Computed values

Sr2CdZnO2S2 (No. 156) | LAK | ΔE_f: -2.06 eV per atom
WSi3C4 (R3m) | SevenNet-l3i5 (machine-learned potential) | ΔE_f: 0.00 eV per atom